Compound; Space group; System; Theory; Remark; Energy of substitution [eV]
ilmenite NiTiO3; -; cadmium incorporated on the nickel sublattice (Cd_{Ni}), 1 out of 8; r2SCAN+rVV10; "not the ground state; doubtful: it includes the strain energy of another functional's geometry"; 0.16
Bi3TeSe3; P2_1/m; molybdenum incorporated on the bismuth sublattice (Mo_{Bi}) (next to 4 Se and 2 Te), 1 out of 12; GGA-PBEsol; doubtful; 1.71
Ga3Al2BAs6; P1; zinc incorporated on the aluminum sublattice (Zn_{Al}) (site 1 of 2), 1 out of 4; GGA-PBEsol; -; 0.91
BiFeO3; R-3; zinc incorporated on the bismuth sublattice (Zn_{Bi}), 1 out of 8; r²SCAN; doubtful: it includes the strain energy of another functional's geometry; 0.18
MoFe4Pt; F-43m; lead incorporated on the molybdenum sublattice (Pb_{Mo}), 1 out of 4; GGA-PBEsol; doubtful; 2.44
Ag2ZnGeTe4; I-4; Si substituting for Ge, 1 in 4; GGA-PBEsol; -; -0.06
Ba2Pd4CuSn3; P-4m2; Sr substituting for Ba, 1 in 8; GAM; doubtful: it includes the strain energy of another functional's geometry; 0.11
ZrTaSn2S8; P2/m; indium incorporated on the tin sublattice (In_{Sn}) (site 2 of 2), 1 out of 4; MACE-MPA-0 (machine-learned potential); doubtful: it includes the strain energy of another functional's geometry; 0.33
Sc4BiSe2; P2_1/m; tin incorporated on the bismuth sublattice (Sn_{Bi}), 1 out of 4; GGA-PBEsol; -; -0.06
Hf3GeO8; I-42m; silicon incorporated on the germanium sublattice (Si_{Ge}), 1 out of 4; r2SCAN+rVV10; -; -3.12
TaCuAl6; P4/mmm; manganese incorporated on the copper sublattice (Mn_{Cu}), 1 out of 4; SCAN+rVV10; doubtful: it includes the strain energy of another functional's geometry; -0.90
In6AlSb7; I-4m2; germanium incorporated on the indium sublattice (Ge_{In}) (site 1 of 3), 1 out of 12; GGA-PBEsol; doubtful: it relaxed to a cell whose proportions differ from the given one's by over 8%; 0.88
Cd6SSe2Te3; Pmm2; Cl substituting for Se, 1 in 4; r2SCAN+rVV10; doubtful: it includes the strain energy of another functional's geometry; 0.51
Hg2Zn4S3Se3; P3m1; cadmium incorporated on the mercury sublattice (Cd_{Hg}) (site 2 of 2), 1 out of 8; BEEF-vdW; -; -1.26
In2Si2O7; Fd-3m; rhenium incorporated on the indium sublattice (Re_{In}), 1 out of 8; SevenNet-0 (machine-learned potential); -; 2.99
triclinic IrTe2; P-1; Sb substituting for Te (site 3 of 5), 1 in 30; TM; doubtful: it includes the strain energy of another functional's geometry; 0.22
Ni5Al2Ge; C2/m; silicon incorporated on the aluminum sublattice (Si_{Al}), 1 out of 8; r2SCAN+rVV10; doubtful: it includes the strain energy of another functional's geometry; 0.14
6H-SiC; P6_3mc; selenium incorporated on the silicon sublattice (Se_{Si}) (site 3 of 3), 1 out of 24; r²SCAN; -; 6.43
Bi6TeO12; R-3; sulfur incorporated on the oxygen sublattice (S_{O}) (next to 1 Te), 1 out of 24; GGA-PBEsol; -; 2.47
sinoite (Si2N2O); -; cadmium incorporated on the silicon sublattice (Cd_{Si}), 1 out of 16; r2SCAN+rVV10; -; 9.14
AgAlO2; Pna21; S substituting for O (3-fold site), 1 in 16; optPBE-vdW; -; 2.74
TiVO3; P1; hafnium incorporated on the titanium sublattice (Hf_{Ti}) (site 3 of 4), 1 out of 8; WC; "not the ground state; doubtful: it includes the strain energy of another functional's geometry"; -0.27
K2HTiF7; P2_1/m; bismuth incorporated on the titanium sublattice (Bi_{Ti}), 1 out of 4; r²SCAN; -; 8.24
Bi2Sb2S3; R-3m; tin incorporated on the antimony sublattice (Sn_{Sb}), 1 out of 8; SCAN+rVV10; -; 0.52